At the r²SCAN level, a Zn atom (bonded to 4 O; 3.95 Å from the defect) at an O vacancy (charge 0; the missing O was bonded to 1 Ga and 3 Zn; nearest metals Zn at 1.4 Å, Zn at 1.8 Å, Zn at 1.9 Å, Ga at 3.0 Å and Zn at 3.4 Å) in amorphous Ga-Zn oxide (Ga:Zn = 1:5) (remark: such values missed their lab check; a learned potential made the glass; includes a lasting rearrangement of the glass) shows a ⁶⁷Zn quadrupole coupling C_Q (eQV_zz/h) of 31.1 MHz and an electric field gradient asymmetry parameter of 0.21.

According to r²SCAN, a Zn atom (bonded to 4 O; 3.51 Å from the defect) at an O vacancy holding one H (charge +1; as H on metal; the missing O was bonded to 1 Ga and 3 Zn; nearest metals Zn at 1.8 Å, Zn at 1.9 Å, Zn at 2.8 Å, Ga at 3.0 Å and Zn at 3.2 Å) in a-Ga-Zn-O (cation ratio Ga:Zn = 1:2) (remark: such values missed their lab check; a learned potential made the glass; includes a lasting rearrangement of the glass) has a ⁶⁷Zn quadrupole coupling C_Q (eQV_zz/h) of -39.4 MHz and an electric field gradient asymmetry parameter of 0.70.

At the HSE06 on r2SCAN geometries level, a Zn atom (bonded to 4 O at 1.92 to 2.11 Å) (the lower in coupling of 2 such) in amorphous In-Ga-Zn oxide (In:Ga:Zn = 1:3:6) (defect-free, quenched sample 7) (remark: such values missed their lab check; a learned potential made the glass) shows a ⁶⁷Zn quadrupole coupling C_Q (eQV_zz/h) of 28.4 MHz.

According to LAK on r2SCAN geometries, a Zn atom (bonded to 4 O; 2.51 Å from the defect) at two interstitial H from a split H2 (charge 0; as one H on metal and a hydroxyl; the metals nearest to either H are Zn at 1.6 Å, Zn at 2.4 Å, Zn at 2.5 Å, In at 2.6 Å and In at 2.7 Å) in a-In-Zn-O (cation ratio In:Zn = 1:5) (remark: such values missed their lab check; a learned potential made the glass; includes a lasting rearrangement of the glass) has a ⁶⁷Zn quadrupole coupling C_Q (eQV_zz/h) of 11.4 MHz.